Nb12RhPt3 (Pmmm, No. 47) by DFT-r2SCAN => volume 17.2 Å³ per atom
RhCu6Au2 (P6/mmm, No. 191) by DFT-r2SCAN => volume 13.2 Å³ per atom
La2Pd2Pt5Sb (P4/mbm, No. 127) by DFT-r2SCAN => volume 19.2 Å³ per atom
Hf2Co3Ru (P63/mmc, No. 194) by DFT-r2SCAN => volume 14.3 Å³ per atom